Calculated properties

When a Ga atom (bonded to 4 O; 2.58 Å from the defect) at interstitial H (charge -1; as a hydroxyl; nearest metals Ga at 2.6 Å, In at 2.6 Å, Ga at 2.6 Å, In at 2.7 Å and Ga at 3.1 Å) in amorphous In-Ga-Zn oxide (In:Ga:Zn = 2:2:1) is calculated with LAK on r2SCAN geometries (remark: such values missed their lab check; a learned potential made the glass; it may ionize in a larger cell; metals trap two of the electrons, and in HSE06 such forms are almost never as stable as charge +1), the ⁷¹Ga quadrupolar coupling constant C_Q is -31.5 MHz.
We ran B3LYP-D4/C-PCM on aqueous acid attack by H3O⁺ on cluster-modeled Sc2O3 (ScF2(H2O)-OSc(OH)2(H2O)) with hydrolytic Sc-O bond rupture (explicit solvation by 3 extra waters, 1 molar etchant, hydrolytic mechanism) (remark: this method missed its lab check; the metal has fewer neighbors than in many solids, so may react far more easily than its film; the metal may hold too few waters; ωB97M-V's barriers on metals are below measured ones; forms with a further bridge, which can be much lower, were left out) and found that its ΔG at 25 °C from the lower to the upper of the two points defining the ωB97M-V barrier is 48.3 kJ mol⁻¹.
When interstitial Cl in yttrium monosilicide (YSi) (space group Cmcm) is calculated with LAK + defect scattering theory (remark: not checked against measurements), the average residual resistivity per at.% over crystal directions, dilute limit is 36.4 μΩ cm per at.%.
We ran r2SCAN on As replacing Si at the coincidence interface between Si-terminated CoSi2(111) and Si-terminated 3C-SiC(111) (solute at an Si site, 1.0 Å from the interface plane, 1.10 nm² of interface per solute atom, matching 9:13 surface unit cells, rotated 13.9°, SiC at 1.5% and 1.5% strain) (remark: not checked against measurements; an idealized interface, with no sites tried inside the SiC) and found that its segregation energy from substitutional solution in the CoSi2 bulk (negative when the solute is bound) is -0.62 eV.
We ran RPBE//rev-vdW-DF2 on CH3C(C)NC adsorbed on the Al/Co termination of CoAl(110) (remark: the same calculation in rev-vdW-DF2 missed its lab check; the program warned about an electronic state) and found that its ΔE_form with CH4, NH3 and H2 gases as the energy reference is 5.90 eV.
We ran transition-state theory on ωB97M-V//PBE0-D3(BJ) on the gas-phase reaction GaMe2(NiPr2) → GaMe2(NHiPr) + propene (remark: not checked against measurements) and found that its log10 of the first-order rate coefficient at the high-pressure limit, in s⁻¹, at 200 °C is -17.1, its log10 of the first-order rate coefficient at the high-pressure limit, in s⁻¹, at 300 °C is -11.8 and its log10 of the first-order rate coefficient at the high-pressure limit, in s⁻¹, at 400 °C is -8.0.
We ran HSE06 on Hg incorporated on the Ga sublattice in IGZO (InGaZnO4) (space group P2/m) (cation-ordered phase, lowest-total-energy configuration at each defect charge) (remark: the supercell may bias an open shell's anisotropy; not checked against measurements) and found that its Fermi level above E_V at which the stable charge state changes between 0 and -1, for a hydrostatic volume change of -1.5% is 1.218 eV, its Fermi level above E_V at which the stable charge state changes between 0 and -1, for a hydrostatic volume change of +1.5% is 1.174 eV, its Fermi level above E_V at which the stable charge state changes between 0 and -1, with -2% biaxial strain in the (001) plane is 1.213 eV, its Fermi level above E_V at which the stable charge state changes between 0 and -1, with +2% biaxial strain in the (001) plane is 1.145 eV, its CTL (0/-1) referenced to the valence band edge at -1% strain, uniaxial loading along [100] is 1.185 eV and its CTL (0/-1) referenced to the valence band edge at +1% strain, uniaxial loading along [100] is 1.209 eV.
We ran RPBE ΔSCF on r2SCAN+rVV10 geometries on an N atom (in C9H17HfN2; bonded to 2 C and Hf, and to Mo of the surface) of reacted HfCp(NMe2)3 (split into C9H17HfN2 (on Mo and O) and C2H6N (on Mo)) on p(2×1)-O/Mo(110) (0.5 ML, threefold hollow) (θ = 0.89 nm⁻²) (remark: its lab check passed, but had no case like this; other products may be lower) and found that its binding energy of the N 1s photoemission line (zero at the Fermi level, calibrated using one measured line) is 398.22 eV.
We ran r2SCAN on Si3Ge:As (P-4m2, [As] = 7.5×10²⁰ cm⁻³, 6.25% of Ge sites) (ordered alloy, neutral dopants in a periodic supercell, undoped r2SCAN lattice parameters, without SOC) (remark: the same calculation in HSE06 missed its lab check) and found that its optical effective mass of the undoped host in the rigid-band approximation at the same electron concentration is 0.444 m_e and its rigid-band unscreened plasma energy of the pristine host at equal electron density is 1.53 eV.
We ran PBEsol on HSE06 geometries on In incorporated on the Hf sublattice in m-hafnium oxide (charge 0, spin 1/2, about C1 symmetry, nucleus: In with 7 O at 2.09 to 2.49 Å, part of the defect, 2.49 Å from the atom with the most spin) (remark: a lower, rearranged state exists; the isotropic part lacks core polarization) and found that its ¹¹⁵In isotropic hyperfine constant is -74.5 MHz and its anisotropic ¹¹⁵In hyperfine interaction constant b (A∥ = a + 2b) is 2.62 MHz.
When Cl at the Ir(111)/TaN(0001) coincidence interface with Ta-terminated WC-type TaN (one impurity atom per 1.02 nm², near-coincidence match of 16:13 surface cells, in-plane rotation 13.9°, misfit accommodated by straining TaN 2.7% and 2.7%) is calculated with RPBE (remark: not checked against measurements; an idealized interface, with no sites tried inside the TaN), the solute segregation energy to the lowest-energy site from a substitutional site in bulk Ir (negative if bound) is -1.17 eV.
We ran harmonic transition-state theory on RPBE//rev-vdW-DF2 on COH(a) → OH(a) + C(a) on the tungsten (110) surface and found that its log₁₀ of the forward rate constant k_f (s⁻¹) at 200 °C is 3.9, its log₁₀ of the forward rate constant k_f (s⁻¹) at 300 °C is 5.4, its log₁₀ of the forward rate constant k_f (s⁻¹) at 400 °C is 6.5 and its log10 k_b (s⁻¹ per site, unit coverages) at 300 °C is -1.8.
We ran r2SCAN+rVV10 on a free-standing (110) film of 5 cation layers cut from polar orthorhombic (Pca21) Hf0.5Zr0.5O2 (polar axis c, Hf and Zr in alternate planes, bare) (remark: the same calculation in HSE06 missed its lab check; the k-mesh can miss a band edge) and found that its ionization energy from the bulk VBM at the surface with the higher vacuum level is 6.43 eV and its bulk-referenced IP of the surface with the lower vacuum energy is 6.16 eV.
We ran r2SCAN ΔSCF on r2SCAN+rVV10 geometries on a C atom (in C9H17N2O3Zr; bonded to H, O and 2 C; one of 2 alike) of the adsorbed product of the step O-Zr(C5H5)(NMe2)2* + O3 → O-Zr(NMe2)2(C5H5O3)* (earlier: ZrCp(NMe2)3 binds at O-H and loses NMe2 as HNMe2) on ZrO2(-111) (monoclinic, hydroxylated, bridging OH at 4.5 nm⁻²) (θ = 0.75 nm⁻²) (remark: not checked against measurements; the product may have lower forms) and found that its core-level C 1s binding-energy shift (relative to C bonded to H, 2 C and Zr in gaseous ZrCp(NMe2)3) is 1.22 eV, its initial-state part of the C 1s shift (relative to C bonded to H, 2 C and Zr in gaseous ZrCp(NMe2)3) is 1.69 eV and its final-state (screening) part of the C 1s shift (relative to C bonded to H, 2 C and Zr in gaseous ZrCp(NMe2)3) is -0.47 eV.
When an Al atom (in CH3AlCl; bonded to C and Cl, and to 2 N of the surface) of the adsorbed product of the step N-H* + AlMe2Cl → N-AlMeCl* + CH4 on AlN(10-10) with one NH2 on each surface Al atom and one H on each surface N atom (θ = 1.08 nm⁻²) is calculated with HSE06 ΔSCF on r2SCAN+rVV10 geometries (remark: not checked against measurements; the product may have lower forms), the Al 2p3/2 core-level shift with respect to Al bound to 2 C and Cl in gaseous dimethylaluminum chloride is -2.46 eV.
When the gas-phase ion-pair formation e⁻ + BCl3(NHMe2) → BCl3⁻ + HNMe2⁺ + e⁻ is calculated with r2SCAN-D4//ωB97X-D3(BJ) (remark: not checked against measurements), the minimum energy thermochemically required for the reaction at 0 K is 8.58 eV.
When the transition state for SiCl(CH3)3 + HOSiH2OSiH2OH → Si(CH3)3(OSiH2OSiH2OH) + HCl in the gas phase (singlet path; second reactant: a molecular model of a pair of neighbouring silanols; surface modeled: silica) is calculated with ωB97X-D3(BJ), the d(H–Cl) of the forming bond is 2.09 Å and the Mayer bond order of the developing hydrogen–chlorine bond is 0.12.
We ran transition-state theory on rev-vdW-DF2//r2SCAN+rVV10 on aniline adsorbed on Co(0001) with 1 ML of H in fcc hollow sites (A = 0.84 nm², P = 10 Pa) (remark: not checked against measurements) and found that its log10 of the equilibrium site occupancy (fraction of sites) by the intact molecule at 250 °C, neglecting reactions is -7.2.
When an extra Mg atom in amorphous W2C (relaxed from the largest voids, mean over sites) is calculated with r2SCAN (remark: a learned potential made the glass), the Bader charge of Mg at rest is 1.64 e, the atomic volume of Mg at its relaxed site from Bader analysis is 4.7 Å³, the local moment on the Mg atom at its resting site is 0.0 Bohr magnetons and the distance from Mg to its nearest neighbor at rest is 2.13 Å.
We ran LAK on r2SCAN geometries on a Zn atom (bonded to 4 O; 2.53 Å from the defect) at interstitial H (charge -1; as H on metal; nearest metals Ga at 1.8 Å, In at 1.8 Å, Zn at 2.5 Å, In at 2.8 Å and Ga at 2.8 Å) in non-crystalline In–Ga–Zn oxide with [In]:[Ga]:[Zn] = 4:2:3 (remark: such values missed their lab check; a learned potential made the glass; usually not the lowest form at this charge) and found that its ⁶⁷Zn quadrupolar coupling constant C_Q is -40.8 MHz.
When gas-phase SiH2Cl2 activation by RhCl(PF3)2 through oxidative addition to yield Rh(SiH2Cl)Cl2(PF3)2 is calculated with ωB97X-D3(BJ), the first reactant's Hirshfeld charge on rhodium is 0.13 e, the length of the reacting Si–Cl bond in the second reactant is 2.04 Å, the Mayer bond order of the second reactant's reacting silicon–chlorine bond is 1.18 and the silicon partial charge in reactant 2 (Hirshfeld scheme) is 0.35 e.
We ran HSE06 on interstitial hydrogen in amorphous indium gallium zinc oxide (In:Ga:Zn = 5:1:3) (168-atom cell, configuration 5) (remark: a learned potential made the glass; the activation energy is too high, to judge by measurements) and found that its long-range migration enthalpy E_m from the ground-state site, q = +1 is 1.67 eV.
We ran PW6B95-D3(BJ)//ωB97X-D3(BJ) (ωB97X-V for some structures) on the product-side complex on the gas-phase ligand-exchange pathway from MoOF4 + AlH3 to MoH(O)F3 + AlH2F (S = 0) (remark: not checked against measurements) and found that its H − H(separated reactants) at 298 K is -242.8 kJ mol⁻¹.
We ran r2SCAN + T-matrix and Boltzmann transport on Sn incorporated on the C sublattice in 4H-silicon carbide (space group P63mc) (4H host, 1 × 10^20 cm^-3 spin-1/2 defects of charge +1 on hexagonal carbon sites, scattering by free electrons and holes omitted) (remark: this method missed its lab check on dopants that give free carriers; the defect's scattering is probably a little low; leaves out scattering by the defect's spin or reorientation; rough, as its electronic state depends on the k-points) and found that its mean phonon relaxation rate due to defect scattering at 2 THz is 3.1 ns⁻¹, its mean phonon relaxation rate due to defect scattering at 3 THz is 63 ns⁻¹, its mean phonon relaxation rate due to defect scattering at 4 THz is 650 ns⁻¹, its mean phonon relaxation rate due to defect scattering at 6 THz is 140 ns⁻¹, its mean phonon relaxation rate due to defect scattering at 8 THz is 190 ns⁻¹ and its mean phonon relaxation rate due to defect scattering at 12 THz is 140 ns⁻¹.
We ran r2SCAN+rVV10//rev-vdW-DF2 on the B2 adsorbate on Ir(111) (remark: the same calculation in rev-vdW-DF2 missed its lab check) and found that its ΔE_f [BH3(g)/H2(g) reference] is -3.07 eV.
We ran r2SCAN on an O atom (bonded to 2 In and 2 Zn; 3.16 Å from the defect) at an O vacancy holding one H (charge +1; as H on metal; the missing O was bonded to 1 In and 3 Zn; nearest metals Zn at 1.9 Å, Zn at 1.9 Å, Zn at 2.5 Å, In at 2.7 Å and In at 3.3 Å) in amorphous In-Zn-O with In:Zn = 1:3 (remark: not checked against measurements; a learned potential made the glass; the structure isn't a minimum in HSE06; without the cell's charged background, about 0.2 eV higher per unit of positive charge; with the core hole its sign may differ) and found that its O 1s binding energy shift in the initial-state approximation, relative to the O mean in the pristine film is -0.05 eV and its initial-state O 1s core-level binding energy shift relative to the same atom in the defect-free structure is 0.08 eV.
When the gas-phase reaction Si(CH3)3(OCH3) + cyclo[NHSiH2NHSiH2] → Si(CH3)3(NHSiH2NHSiH2OCH3) (second reactant: a molecular model of a silazane ring of two Si; surface modeled: silicon nitride) is calculated with transition-state theory with Eckart tunneling on r2SCAN-D4//ωB97X-D3(BJ) (remark: not checked against measurements; a structure keeps a stray imaginary mode), the log10 rate constant (cm3 molecule-1 s-1, 100 °C, high-P limit) is -24.1, the log10 rate constant (cm3 molecule-1 s-1, 200 °C, high-P limit) is -22.6, the log10 rate constant (cm3 molecule-1 s-1, 300 °C, high-P limit) is -21.6 and the log10 rate constant (cm3 molecule-1 s-1, 400 °C, high-P limit) is -20.9.
When the gas-phase dissociation MoOCl(OMe) → MoOCl + OCH3 is calculated with B2GP-PLYP-D3(BJ)//ωB97X-D3(BJ) (remark: not checked against measurements), the 0 K bond dissociation energy is 4.21 eV.
When O-deficient, Al-doped monoclinic Hf0.5Zr0.5O2 (P21/c), 6.25% of cation sites holding Al and 1.56% of O sites empty for charge neutrality (epitaxially strained to the (001) plane of the polar phase at -1% biaxial strain, in its own lowest-energy orientation, single Hf15Zr15Al2O63 SQS) is calculated with r2SCAN (remark: not checked against measurements), the relative energy (polar Pca2_1 film = 0) is -37.1 meV per formula unit.
We ran RPBE on a 5-atom Ir cluster on Ru(0001) (lowest form found, unreacted with the surface) (remark: the same calculation in r2SCAN+rVV10 missed its lab check; a larger cell may hold a lower, longer shape) and found that its binding energy per atom relative to isolated adatoms (positive = bound) is 0.43 eV, its energy cost of splitting off one atom as an isolated adatom is 0.76 eV, its formation energy per metal atom (reference: bulk metal) is 0.67 eV, its E_bind per atom, free-atom reference (positive = stable) is 5.86 eV and its energy cost of dividing into two surface-bound clusters with 3 and 2 atoms is 0.96 eV.
When an excess hydrogen atom in a-Ru50Ta50 (in one cell, at the highest saddle of the easiest endless path, with nearby atoms Ru 1.74, Ta 1.88, Ta 1.90 Å away) is calculated with r2SCAN (remark: a learned potential made the glass), the imaginary vibrational frequency of H in the fixed host (lowest of three modes) is 535 cm⁻¹, the frozen-host H vibrational frequency ν_2 (second of three in ascending order) is 1410 1/cm and the highest of the three normal-mode frequencies of hydrogen in a rigid host is 1713 1/cm.
We ran HISS on Cl on O's site in amorphous Ga-Zn oxide (Ga:Zn = 1:2) (at an O site originally bonded to Zn at 1.90 Å, Zn at 1.92 Å, Zn at 1.95 Å, Zn at 2.04 Å) (remark: a learned potential made the glass; not checked against measurements; one site in one model; includes a lasting rearrangement of the glass) and found that its energy change on filling the oxygen vacancy from ½Cl2 (charge 0 before and +1 after, Fermi level at the conduction band edge, negative if favourable) is -1.42 eV and its energy change on filling the oxygen vacancy from ½Cl2 (charge +2 before and +1 after, Fermi level at the conduction band edge, negative if favourable) is -2.74 eV.